When Sn3GeSi2N8 (Pm) (+1.6% biaxial strain in the (010) plane) is calculated with SevenNet-0 (machine-learned potential), the energy relative to the unstrained cell is 6.443 meV/atom and the mean in-plane stress, positive in tension is 4.503 GPa.
We ran PBEsol on Pt2Ir2GeSi3 (No. 6) (at the lattice parameters of Pt2Ni2GeSi3) and found that its density of states within about 0.2 eV of the Fermi level is 0.132 states/eV per atom.
We ran LDA on cubic lead titanium oxide (under an applied pressure of 12 GPa) and found that its mean electron mass is 0.61 electron masses.
When AgCu2Al (No. 225) is calculated with PET-OMat-S (machine-learned potential), the energy of formation is -0.07 eV per atom.